Computed values

Crystal  Case  Functional  Remark  Result
clean Si(100)-p(2×2) with buckled dimers  surface Si atom (bonded to 3 Si, and to C of the adsorbate; 0.5 Å below the adsorbate-free surface's top heavy atom) beside intact adsorbed CO, coverage 0.85 per nm²  PBEsol ΔSCF on r2SCAN+rVV10 geometries  -  Si 2p3/2 binding energy (referenced to the vacuum level of the adsorbate-free surface, calibrated to one measured line) 105.11 eV; Si 2p3/2 BE shift from the substrate signal 0.77 eV
bare β-Si$_{3}$N$_{4}$ (0001) surface  Si atom (bonded to 4 Cl, and to N of the surface) of intact adsorbed SiCl4, coverage 0.67 per nm²  r2SCAN ΔSCF on r2SCAN+rVV10 geometries  its lab check passed, but had no case like this; the surface is metastable, as it has a lower form; at best metastable, as a reacted form is lower; less sure, as electrons probably drifted into a level that the hole pulls down  Si 2p3/2 binding energy (referenced to the vacuum level of the adsorbate-free surface, calibrated to one measured line) 109.82 eV; Si 2p3/2 BE shift from the substrate signal 3.01 eV; final-state component of the Si 2p3/2 CLS (referenced to the substrate line) -0.57 eV
amorphous SiO2 with 4.1 OH per nm²  surface Si atom (bonded to 4 O, and to O of the adsorbate; 1.5 Å below the adsorbate-free surface's top heavy atom) beside intact adsorbed Hf(OMe)4, coverage 0.69 per nm²  HSE06 ΔSCF on r2SCAN+rVV10 geometries  its lab check passed, but had no case like this; one small patch, and a learned potential made the glass; the surface is metastable, as it has a lower form  Si 2p3/2 binding energy (referenced to the vacuum level of the adsorbate-free surface, calibrated to one measured line) 109.12 eV; Si 2p3/2 BE shift from the substrate signal 0.21 eV
bare a-InGaZnO$_{4}$ surface  Si atom (in Cl2HSi; bonded to H and 2 Cl, and to O of the surface) of reacted SiHCl3 (split into Cl2HSi (on O and Zn) and Cl (on Ga)), coverage 0.86 per nm²  r2SCAN ΔSCF on r2SCAN+rVV10 geometries  its lab check passed, but had no case like this; one small patch, and a learned potential made the glass; other products may be lower  Si 2p3/2 binding energy (referenced to the vacuum level of the adsorbate-free surface, calibrated to one measured line) 108.65 eV